Formula & Space group & System & Theory & Remark & Result \\
\hline
Sr$_{2}$GeO$_{4}$ & P2$_{1}$/c & substitutional F impurity at the O site, site multiplicity 4, Wyckoff letter e, coordinates 0.14 0.17 0.14 & r2SCAN with HSE06 band edges & - & no-phonon line energy for hole trapping by the defect in charge state -1 3.38 eV; Franck–Condon shift for hole capture at charge -1 1.43 eV; mean phonon energy E$_{ph}$ for capture of a hole by the -1 charge state 49 meV; lower-bound Huang-Rhys factor for capture of a hole by the defect with charge -1 29.1; classical activation barrier to radiationless hole capture at a centre of charge -1 0.66 eV; E$_{em}$ (radiative h⁺ capture, initial charge -1) 1.95 eV \\
Al2SiO4F2 & Pnma & (110) surface, ending in half a plane of O over Al, O, O, SiF2, AlO, AlO, SiF2, O, O, Al, 2 O and Al, from the bulk band edges & DFT-r2SCAN & - & ionization potential (IP) 8.13 eV \\
CdGeAsP(010) surface & Cc & top layer P, then Ge, from the bulk band edges & DFT-r2SCAN & - & ionization potential (IP) 5.15 eV \\
α-quartz SiO2 & P3221 & As on Si's site next to As on Si's site & DFT-HSE06 & the host may rearrange around As_Si–As_Si(-2); shallow levels aren't counted & q$_{min}$ (most negative stable charge) -2 e \\
BaMgO$_{2}$ & Cmcm & substitutional K impurity at the Ba site & r2SCAN with HSE06 band edges & further charges may be stable & zero-phonon line (ZPL) for electron capture at q = 0 3.87 eV; d$_{FC}$ (electron capture, initial charge state 0) 0.81 eV; mean energy of the phonons coupled to electron capture by a center of charge 0 48 meV; Huang–Rhys factor S (lower bound, electron capture, q = 0) 16.8; classical ΔE$_{b}$ for nonradiative electron capture at charge 0 2.89 eV; vertical emission energy for radiative electron capture by the 0 state 3.06 eV \\
Hg$_{3}$CdS$_{4}$ & Pmn2$_{1}$ & S on the Cd site & r2SCAN+rVV10 with HSE06 band edges & further charges may be stable & trap level E$_{t}$ − E$_{v}$ (+/2+) 0.33 eV; trap depth E$_{c}$ − E$_{t}$ (+/2+) 0.56 eV; trap level E$_{t}$ − E$_{v}$ (0/+) 0.60 eV; trap depth E$_{c}$ − E$_{t}$ (0/+) 0.29 eV \\
ScHf$_{2}$Fe$_{3}$ & P4/mmm & - & DFT-r2SCAN & - & N(E$_{F}$) with SOC 0.35 per eV per atom; cohesive energy with SOC 5.02 eV atom⁻¹ \\
ZnSe & - & Ga–vacancy pair moving on the Zn sublattice, charge state -1 & RPA+ on HSE06's orbitals & this method missed its lab check & barrier to long-range migration in 3D 1.70 eV \\
Bi2(SO4)3 & C2/c & neutral Bi vacancy, Bi-rich & DFT-r2SCAN & - & ΔE$_{f}$ 8.76 eV \\
Tb$_{3}$NiSi$_{2}$(100) surface & Pnma & top layer Si, then Tb & DFT-r2SCAN & - & change in distance of the outermost Si atoms from the slab midplane on relaxation -0.14 Å \\
InGa$_{2}$As$_{3}$ & Cc & Ga on the In site, in the growth regime where the defect forms most readily & r2SCAN+rVV10 with HSE06 band edges & - & formation energy in the 0 charge state with the Fermi level at the valence band maximum 0.03 eV \\
VCr2AlB4 & Pmmm & (010) surface, ending in VCr2 over AlB4 & DFT-r2SCAN & - & work function 4.55 eV \\
Cs$_{2}$Rb$_{3}$Br$_{5}$ & C2/m & Cs interstitial & DD-RSH-CAM & - & trap level E$_{t}$ − E$_{v}$ (0/+) 7.20 eV; trap depth E$_{c}$ − E$_{t}$ (0/+) 0.21 eV \\
GaN & - & substitutional P impurity at the N site complexed with a substitutional Sc impurity at the Ga site & DFT-HSE06 & - & association energy for E$_{F}$ at midgap (energy released on pairing) -0.27 eV; association energy for E$_{F}$ at the CBM (energy released on pairing) -0.27 eV; association energy for neutral pair from neutral constituents (energy released on pairing) -0.27 eV \\
CrP$_{4}$(110) surface & C2/c & top layer half a layer of P, then P & DFT-r2SCAN & - & change in distance of the outermost P atoms from the slab midplane on relaxation -0.56 Å \\
Rb$_{2}$K$_{2}$OI$_{2}$ & I4/mmm & substitutional Te impurity at the I site & r2SCAN+rVV10 with HSE06 band edges & further charges may be stable & trap level E$_{t}$ − E$_{v}$ (-/0) 0.96 eV; trap depth E$_{c}$ − E$_{t}$ (-/0) 1.48 eV \\